Calculations on an O atom (bonded to 2 In and 1 Ga; 2.67 Å from the defect) at an O vacancy holding one H (charge +1; as H on metal; the missing O was bonded to 1 In, 2 Ga and 1 Zn; nearest metals Ga at 1.8 Å, Zn at 2.1 Å, In at 2.3 Å, Ga at 2.3 Å and Ga at 3.4 Å) in glassy InGaZnO4 with LAK on r2SCAN geometries (remark: such values missed their lab check; a learned potential made the glass) yield a ¹⁷O quadrupole coupling C_Q (eQV_zz/h) of 4.77 MHz.